At the ωB97X-D3(BJ) level, the gas-phase silylation reaction Nb(CH₃O)₅ + Si₂H₆ → Nb(CH₃O)₄(SiH₃) + SiH₃OCH₃ shows a Nb–Si internuclear separation for the new bond in the first-listed product of 2.61 angstrom, a BO_Mayer(Nb–Si) of the new bond in product 1 of 0.94, a Hirshfeld atomic charge of niobium in product 1 of 0.85 e, a length of the newly formed Si–O bond in the second product of 1.65 angstrom, a MBO of the newly formed Si–O bond in product 2 of 1.13 and a q(Si) (Hirshfeld, second product) of 0.38 e.

According to ωB97X-D3(BJ), the gas-phase silylation reaction Nb(CH₃)₃Cl₂ + SiH₄ → Nb(SiH₃)(CH₃)₂Cl₂ + CH₄ has a Nb–Si internuclear separation for the new bond in the first-listed product of 2.55 angstrom, a BO_Mayer(Nb–Si) of the new bond in product 1 of 0.98, a Hirshfeld atomic charge of niobium in product 1 of 0.66 e, a length of the newly formed H–C bond in the second product of 1.10 angstrom and a MBO of the newly formed H–C bond in product 2 of 1.00.